Compound	Case	Method	Remark	Result
imidazole adsorbed on bare β-Mo2N(001)	undissociated, 0.69 molecules/nm²	r²SCAN+rVV10	the surface is metastable, as it has a lower form	total Bader charge summed over the adsorbate atoms, net of nuclear charge -0.93 e; Δφ upon adsorption -0.16 eV
InMe3 adsorbed on fluorinated monoclinic ZrO2(-111), with 18.0 F per nm²	coverage 0.75 per nm², intact	r²SCAN+rVV10	partly dissociated, with a bond stretched by over 18%; the surface is metastable, as it has a lower form; at best metastable, as a reacted form is lower in r2SCAN+rVV10; a bond of the surface opens	total Bader charge summed over the adsorbate atoms, net of nuclear charge 0.33 e; adsorption-induced vacuum level shift -1.29 eV
SiMe3F adsorbed on bare Ge(100), with buckled dimers (p(2×2))	undissociated, 0.78 molecules/nm²	r²SCAN+rVV10	-	total Bader charge summed over the adsorbate atoms, net of nuclear charge -0.04 e; adsorption-induced vacuum level shift -0.63 eV
NO adsorbed on TiN(111), with a full layer of O in the places of the next N	coverage 1.08 per nm², intact	r²SCAN+rVV10	an idealized termination; a bond of the surface opens	total Bader charge summed over the adsorbate atoms, net of nuclear charge -0.43 e; Δφ upon adsorption -0.39 eV; magnitude of the net Hirshfeld spin moment on the adsorbate 1.36 μB
SiMe3(NHSiMe3) adsorbed on amorphous SiO2 with 4.1 F per nm²	undissociated, 0.69 molecules/nm²	r²SCAN+rVV10	one small patch, and a learned potential made the glass; the surface is metastable, as it has a lower form	total Bader charge summed over the adsorbate atoms, net of nuclear charge 0.05 e; adsorption-induced vacuum level shift -0.13 eV
Ru(acac)3 on an unpassivated Co(0001) surface	undissociated, 0.68 molecules/nm²	r²SCAN+rVV10	-	total Bader charge summed over the adsorbate atoms, net of nuclear charge -1.44 e; Δφ upon adsorption -1.69 eV; magnitude of the net Hirshfeld spin moment on the adsorbate 0.07 μB
Co(iPr-amd)2 adsorbed on Si-terminated CoSi2(111) precovered with 5.4 Cl per nm²	1.49 nm² cell, iPr-amd: N,N'-diisopropylacetamidinate	rev-vdW-DF2	includes a transfer of charge that depends on the cell, and is probably overstated	q_Bader(ads) 0.55 e; work function shift upon adsorption -0.76 eV; highest harmonic wavenumber of the adsorbate 3069 cm^-1
Al(CH3)2 adsorbed on Al/Rh-terminated RhAl(110)	-	rev-vdW-DF2	-	q_Bader(ads) 0.81 e; ΔΦ_ads at an area of 1.01 nm² per adsorbate -0.46 eV; highest harmonic wavenumber of the adsorbate 3027 cm^-1
H2 adsorbed on Al-terminated θ-CuAl2(001) precovered with 15.7 Al per nm²	1.46 nm² cell	rev-vdW-DF2	a stray imaginary mode, so a lower structure may lie near	q_Bader(ads) -0.02 e; work function shift upon adsorption -0.01 eV; highest harmonic wavenumber of the adsorbate 4266 cm^-1
SiH3(NEt2) adsorbed on Ir(111), with a quarter layer of O in fcc hollows (2×2)	undissociated, 0.98 molecules/nm²	r²SCAN+rVV10	at best metastable, as a reacted form is lower in r2SCAN+rVV10	total Bader charge summed over the adsorbate atoms, net of nuclear charge 0.33 e; Δφ upon adsorption -1.30 eV
NH3 adsorbed on bare Si(111), with adatoms and rest atoms (2×2)	coverage 0.65 per nm², intact	r²SCAN+rVV10	-	total Bader charge summed over the adsorbate atoms, net of nuclear charge 0.04 e; adsorption-induced vacuum level shift -1.25 eV
CH3CH2CH2CH2 on Ru(10-15)	-	rev-vdW-DF2	-	q_Bader(ads) -0.21 e; ΔΦ_ads at an area of 1.35 nm² per adsorbate -0.52 eV; highest harmonic wavenumber of the adsorbate 3027 cm^-1
CH2CCHCC on Al/Ni-terminated NiAl(110)	-	rev-vdW-DF2	-	q_Bader(ads) -2.24 e; ΔΦ_ads at an area of 0.94 nm² per adsorbate -0.39 eV; highest harmonic wavenumber of the adsorbate 3051 cm^-1
CHCHCHCCCHO on Rh(211)	-	rev-vdW-DF2	-	q_Bader(ads) -0.85 e; ΔΦ_ads at an area of 1.07 nm² per adsorbate -0.59 eV; highest harmonic wavenumber of the adsorbate 3004 cm^-1
W(CH3C(CH2)(CH3)N) adsorbed on W(110)	-	rev-vdW-DF2	-	q_Bader(ads) -1.09 e; ΔΦ_ads at an area of 1.14 nm² per adsorbate -0.67 eV; highest harmonic wavenumber of the adsorbate 3008 cm^-1
atomic H on O-precovered Mo(110) (9.1 O/nm²)	surface cell area 1.75 nm²	rev-vdW-DF2	-	q_Bader(ads) -0.40 e; work function shift upon adsorption 0.04 eV; highest harmonic wavenumber of the adsorbate 1328 cm^-1